Calculated properties

Compound & System & Functional & Remark & BE(Mo 3d5/2) relative to the Fermi edge with single-line experimental calibration [eV] & EB(Mo 3d5/2) − EB(substrate Mo 3d5/2) [eV] & Mo 3d5/2 initial-state shift vs. the substrate line [eV] & Final-state (screening) contribution to the Mo 3d5/2 binding energy shift from the substrate line [eV] \\
\hline
(110) surface of molybdenum with a 2×1 superstructure of oxygen in threefold hollows at half-monolayer coverage & surface Mo atom (bonded to O and 10 Mo, and to O of the adsorbate; 1.1 Å below the adsorbate-free surface's top heavy atom) beside the adsorbed product of the step H2O → OH* + H* (H2O dissociates at a bond to H), coverage 0.89 per nm² & r2SCAN ΔSCF on r2SCAN+rVV10 geometries & the product may have lower forms & 228.16 & 0.27 & 0.41 & -0.14 \\